Simulation summary

| Formula | Space group | Functional | Result |
|---|---|---|---|
| CuCs₂Br₅ | I4mm, tetragonal | r2SCAN+rVV10 | occupation n_5p per Cs atom 6.0; band center ε_5p − E_VBM of occupied Cs states -6.94 eV; occupation n_3d per Cu atom 9.4; band center ε_3d − E_VBM of occupied Cu states -2.74 eV; occupation n_4p per Br atom 5.5; band center ε_4p − E_VBM of occupied Br states -1.75 eV |
| Fe₃Mn₃Te₂O₁₆ | P1, triclinic | r2SCAN+U | occupation n_5p per Te atom 1.2; band center ε_5p − E_VBM of occupied Te states -6.47 eV; occupation n_2p per O atom 5.0; band center ε_2p − E_VBM of occupied O states -3.49 eV |
| GaSc₃B₄ | Pmmm, orthorhombic | r2SCAN meta-GGA | occupation n_2p per B atom 2.6; occupied B 2p band center relative to the Fermi level -3.65 eV |
| LiB(OH)4 | Pbca | r2SCAN meta-GGA | occupation n_1s per H atom 0.4; band center ε_1s − E_VBM of occupied H states -5.85 eV; occupation n_2p per B atom 1.1; band center ε_2p − E_VBM of occupied B states -5.21 eV; occupation n_2p per O atom 5.0; band center ε_2p − E_VBM of occupied O states -2.89 eV |
| Rb₂Lu₂Te₆O₁₆ | P-1, triclinic | r2SCAN meta-GGA | occupation n_5s per Te atom 1.3; band center ε_5s − E_VBM of occupied Te states -7.88 eV; occupation n_5p per Te atom 1.9; band center ε_5p − E_VBM of occupied Te states -3.97 eV; occupation n_2p per O atom 5.0; band center ε_2p − E_VBM of occupied O states -2.32 eV |
| SnNb2O6 | C2/c | r2SCAN meta-GGA | occupation n_5s per Sn atom 1.6; band center ε_5s − E_VBM of occupied Sn states -3.69 eV; occupation n_5p per Sn atom 1.0; band center ε_5p − E_VBM of occupied Sn states -3.42 eV; occupation n_4d per Nb atom 2.5; band center ε_4d − E_VBM of occupied Nb states -4.94 eV |
| Ba₂SbO₂SI | P2₁/m, monoclinic | r2SCAN+rVV10 | occupation n_5p per Ba atom 5.9; band center ε_5p − E_VBM of occupied Ba states -11.47 eV; occupation n_5s per Sb atom 1.4; band center ε_5s − E_VBM of occupied Sb states -6.69 eV; occupation n_5p per Sb atom 1.9; band center ε_5p − E_VBM of occupied Sb states -3.16 eV |
| V5Cr4Pd | P4/mmm | r2SCAN meta-GGA | occupation n_3d per V atom 3.9; occupied V 3d band center relative to the Fermi level -1.68 eV; occupation n_3d per Cr atom 5.2; occupied Cr 3d band center relative to the Fermi level -1.71 eV; occupation n_4d per Pd atom 9.2; occupied Pd 4d band center relative to the Fermi level -4.08 eV |
| La2RhPd | C2/m | r2SCAN meta-GGA | occupation n_4d per Pd atom 9.3; occupied Pd 4d band center relative to the Fermi level -3.31 eV |
| Pt₃PdLa₃ | Imm2, orthorhombic | r2SCAN meta-GGA | occupation n_5d per Pt atom 9.0; occupied Pt 5d band center relative to the Fermi level -3.26 eV |
| TiNi₃Te₄ | P-43m, cubic | r2SCAN meta-GGA | occupation n_5p per Te atom 4.3; occupied Te 5p band center relative to the Fermi level -3.37 eV |
| Ba4As2Se | Fd-3m | r2SCAN+rVV10 | occupation n_4p per Se atom 5.5; band center ε_4p − E_VBM of occupied Se states -1.57 eV |